Computed values

Crystal & Symmetry & System & Method & Result \\
\hline
Al2Ga3InP6 & C2 & neutral P_i, supercell size: 36 atoms & HSE06 hybrid DFT & calculated gap between filled and empty levels 0.673 eV; net spin moment of the cell 1 μB; largest spin moment on one atom 0.192 μB \\
Ta5Se8 & C2/m & Te_Se (site 1 of 3), 1-in-16 replacement & HSE12s & density of states within about 0.4 eV of the Fermi level 0.373 states/eV per atom \\
CdCs2GeTe4 & I-42m & (100) face, 13.5 Å thin film & HSE06 hybrid DFT & surface energy 0.15 J/m² \\
CrB-type MnB & - & (001) face, 13.2 Å thin film & r2SCAN meta-GGA & surface energy 2.88 J/m² \\